Computed values

## Al<sub>2</sub>Zn<sub>2</sub>Ce (I4/mmm, tetragonal), point defect Ag<sub>Zn</sub>, substituted fraction x = 1/10
r2SCAN results
remark: doubtful: it includes the strain energy of another functional's geometry
substitution energy: 0.38 eV

## IrW, thin (110)-oriented layer, ~8 Å thick ({100} of the parent cubic lattice), outermost Ir replaced by Pt
HSE06 results
calculated band gap: 0.00 eV

## W<sub>5</sub>V<sub>3</sub> (Im-3m, cubic)
r2SCAN results
density of states within about 0.4 eV of the Fermi level: 0.623 states/eV per atom

## Nb<sub>2</sub>PtTe<sub>6</sub> (C2/m, monoclinic), 2D form, 1-layer slab
vdW-DF-C09 results
calculated band gap: 0.00 eV

## Ga<sub>2</sub>TeSe, point defect V<sub>Te</sub>[0] in a sheet, 32-atom simulation cell
HSE06 results
height between the outermost atoms: 5.160 Å
mean outward shift of the defect site's first shell of neighbours: -0.162 Å
largest shift of a host atom: 0.591 Å

## LiCNS (Pnma), (010) surface, 3.6 Å film
HSE06 results
electron affinity: 1.49 eV

## PtTi<sub>2</sub> (I4/mmm, tetragonal), point defect N<sub>i</sub>[0], 27-site supercell, all Δμ = 0 relative to the elemental phases
SOGGA results
remark: doubtful: it includes the strain energy of another functional's geometry
formation energy: -2.32 eV

## PdPt<sub>4</sub>Ru (P4/mmm, tetragonal), point defect Pd<sub>Ru</sub>[0], 54-site supercell, all Δμ = 0 relative to the elemental phases
PBEsol results
formation energy: 0.13 eV

## Cs<sub>2</sub>Te<sub>3</sub>(110) (Cmc2<sub>1</sub>, orthorhombic), slab thickness = 6.9 Å
r2SCAN results
surface energy: 0.15 J/m2

## NbTi2Te6 (C2/m), sheet, 2 layers
MS-PBEl results
density of states within about 0.2 eV of the Fermi level: 0.543 states/eV per atom

## HfZrMoZn (P4mm)
HSE06 results
calculated band gap: 0.00 eV

## Pd4As (P-421c), (001) surface, 8.5 Å film
r2SCAN+SOC results
calculated band gap: 0.00 eV

## Al<sub>3</sub>In<sub>4</sub>As<sub>6</sub>Sb (Cm, monoclinic), point defect V<sub>As</sub>[0] (site 3 of 6), 42-atom simulation cell
HSE06 results
calculated gap between filled and empty levels: 0.000 eV

## cupric oxide (P4<sub>2</sub>/mmc, tetragonal), point defect F<sub>O</sub>, F doping level: 5%
PBEsol results
density of states within about 0.4 eV of the Fermi level: 0.588 states/eV per atom

## MoW<sub>3</sub>S<sub>3</sub>Te<sub>5</sub> (P1, triclinic), point defect Sb<sub>S</sub> (site 3 of 3), substituted fraction x = 1/6
r2SCAN+rVV10 results
substitution energy: 2.22 eV

## Pd2BiTe3 (P-3m1), I substituting for Te, 1 in 18
HSEsol results
density of states within about 0.4 eV of the Fermi level: 0.395 states/eV per atom

## VCdO<sub>3</sub>(100) (Pnma, orthorhombic), slab thickness = 7.1 Å
HSE06 results
magnetic moment: 0.20 μB/atom

## Sn<sub>2</sub>Si<sub>4</sub>C<sub>3</sub>Ge<sub>3</sub> (Pm, monoclinic), point defect V<sub>Si</sub>[0] (site 3 of 4), 24-site supercell, all Δμ = 0 relative to the elemental phases
vdW-DF2 results
remark: doubtful: it includes the strain energy of another functional's geometry
formation energy: -1.21 eV

## Co<sub>4</sub>MgGe<sub>6</sub> (I-42m, tetragonal)
r2SCAN results
density of states within about 0.4 eV of the Fermi level: 0.302 states/eV per atom

## Pt6Pd5Ga (Immm)
PET-OMat-S (machine-learned potential) results
lowest optical phonon at the zone centre (negative if imaginary): 60.68 cm⁻¹

## SnGe3 (Cmcm)
r2SCAN results
volume: 25.8 Å³/atom

## Zn<sub>2</sub>Hg<sub>2</sub>SeTe<sub>3</sub> (P3m1, trigonal)
HSEsol results
remark: doubtful: the gap is so narrow that the bands may be inverted
electron effective mass: 0.04 m_e

## FeY<sub>6</sub>Sb<sub>2</sub> (P-62m, hexagonal)
PBEsol results
density of states within about 0.4 eV of the Fermi level: 1.060 states/eV per atom
spin polarisation near the Fermi level: 4.35 %
largest spin moment on one atom: 1.242 μB

## AuCsTe(001) (Pmma, orthorhombic), slab thickness = 7.3 Å
EV93 results
electron affinity: 1.43 eV